Calculated properties

PET-OMAD-S (machine-learned potential) gives ordered MgS0.25Se0.75 in Pm-3m (-1.6% axial strain in the [110] direction) an E_strain of 1.723 meV per atom and a uniaxial stress (+ tensile, − compressive) of -1.761 GPa. WC gives bct Si in I4/mmm (uniaxial [001] strain of +1.5%, laterally clamped) an E_strain of 2.696 meV per atom and a uniaxial stress (+ tensile, − compressive) of 2.647 GPa. EAM (force field) predicts that hcp Ru in P63/mmc (+2% uniaxial strain along [1-100], other dimensions held) has an E_strain of 6.717 meV per atom and a uniaxial stress (+ tensile, − compressive) of 7.072 GPa. MACE-MPA-0 (machine-learned potential) predicts that Zr2CoNi in P2_1/m (under biaxial strain of +1% in the (001) plane) has an E_strain of 1.275 meV per atom and a mean in-plane stress σ_∥ (positive = tensile) of 1.205 GPa. r2SCAN+D3(BJ)-ATM predicts that Rb2CdF4 in I4/mmm ((001) biaxial strain, ε_∥ = +1.6%, ε_⊥ = 0) has an E_strain of 3.130 meV per atom and a mean in-plane stress σ_∥ (positive = tensile) of 1.559 GPa. DFT (PBEsol) predicts that diamond (C) (+1.2% axial strain in the [111] direction) has an E_strain of 2.866 meV per atom and a uniaxial stress (+ tensile, − compressive) of 13.99 GPa. rVV10 gives HfPtS4 in P-3m1 (under biaxial strain of +2% in the (0001) plane) an E_strain of 9.085 meV per atom and a mean in-plane stress σ_∥ (positive = tensile) of 3.420 GPa. PET-OMat-S (machine-learned potential) gives tetragonal SrHfO3 (under biaxial strain of -0.75% in the (110) plane) an E_strain of 1.841 meV per atom and a mean in-plane stress σ_∥ (positive = tensile) of -2.866 GPa. DFT (r2SCAN) predicts that ZnCdP4 in Pc (+3% shear strain between [010] and [001]) has an E_strain of 2.300 meV per atom and a shear stress σ_s of 1.145 GPa. DFT (r2SCAN) predicts that Sb3AlNAs3 in Cm ((001) biaxial strain, ε_∥ = +3%, ε_⊥ = 0) (remark: doubtful: it relaxed to a cell whose proportions differ from the given one's by over 8%) has an E_strain of 9.543 meV per atom and a mean in-plane stress σ_∥ (positive = tensile) of 1.775 GPa. PET-OMAD-S (machine-learned potential) predicts that ordered In0.25Ga0.75N in Amm2 (under biaxial strain of -2% in the (001) plane) has an E_strain of 6.897 meV per atom and a mean in-plane stress σ_∥ (positive = tensile) of -4.530 GPa. SOGGA11 predicts that Cs2CoS2F in P-3m1 (+2.25% uniaxial strain along [0001]) has an E_strain of 1.760 meV per atom and a uniaxial stress (+ tensile, − compressive) of 1.224 GPa. GFN1-xTB (tight binding) gives ZrS3 in P2_1/m (+1.5% axial strain in the [010] direction) (remark: doubtful: it relaxed to a cell whose proportions differ from the given one's by over 8%) an E_strain of 1.122 meV per atom and a uniaxial stress (+ tensile, − compressive) of 1.276 GPa. DFT (PBEsol) gives wurtzite GaP in P6_3mc (under biaxial strain of -1.5% in the (11-20) plane) an E_strain of 5.785 meV per atom and a mean in-plane stress σ_∥ (positive = tensile) of -2.861 GPa. MACE-MPA-0+D3(BJ) (machine-learned potential) gives InGa2TeSe2 in P3m1 ((0001) biaxial strain, ε_∥ = +3.6%, ε_⊥ = 0) an E_strain of 19.67 meV per atom and a mean in-plane stress σ_∥ (positive = tensile) of 2.874 GPa. DFT (PBEsol) predicts that ordered Mg0.5Hg0.5S in P-4m2 (-2% axial strain in the [100] direction) has an E_strain of 1.469 meV per atom and a uniaxial stress (+ tensile, − compressive) of -0.977 GPa. DFT (PBEsol) gives In4AlP4Sb in Imm2 (+1.5% uniaxial strain along [010], other dimensions held) an E_strain of 2.024 meV per atom and a uniaxial stress (+ tensile, − compressive) of 1.651 GPa. DFT (r2SCAN) gives FrRbAg2Te2 in P-3m1 (strained +3.38% in shear between [11-20] and [1-100]) an E_strain of 2.258 meV per atom and a shear stress σ_s of 0.582 GPa. DFT (r2SCAN) predicts that AgZnPO4 in I-4 (under biaxial strain of +1.6% in the (001) plane) has an E_strain of 1.187 meV per atom and a mean in-plane stress σ_∥ (positive = tensile) of 0.853 GPa. r2SCAN+rVV10 gives Nb2FePtSn2 in I-42d (-1.5% biaxial strain in the (100) plane) an E_strain of 8.021 meV per atom and a mean in-plane stress σ_∥ (positive = tensile) of -4.635 GPa. rVV10 predicts that dehydroxylated pyrophyllite (Al2Si4O11) (under biaxial strain of +1.5% in the (001) plane) has an E_strain of 5.195 meV per atom and a mean in-plane stress σ_∥ (positive = tensile) of 4.309 GPa. PET-MAD-S 1.6+D3(BJ) (machine-learned potential) gives MgHg6Te7 in R3m (uniaxial [0001] strain of +1.6%, laterally clamped) an E_strain of 1.840 meV per atom and a uniaxial stress (+ tensile, − compressive) of 1.039 GPa. PET-OMat-S (machine-learned potential) gives InAl2B2As5 in R3m (strained +3.38% in shear between [11-20] and [0001]) an E_strain of 2.475 meV per atom and a shear stress σ_s of 1.161 GPa. r2SCAN+SOC predicts that Ca2BiBr in R-3m (-1% uniaxial strain along [0001]) has an E_strain of 0.288 meV per atom and a uniaxial stress (+ tensile, − compressive) of -0.278 GPa.